First-principles data

1. reaction Ir(C2H4)2(Cp)* → Ir(C2H4)(Cp)* + C2H4* on Ir(111) precovered with 7.4 O per nm², surface cell area 1.61 nm²: rev-vdW-DF2 (remark: the barrier may be far too high, as the path may not begin at the reactant's lowest pose; DFT didn't follow the whole path) Ir-C distance in the transition state (breaking bond) 2.95 Å, magnitude of the transition state's imaginary frequency (rigid slab) 155 cm-1, net Bader charge on the adsorbate in the transition state 0.87 e, zero-point correction to the forward barrier -0.07 eV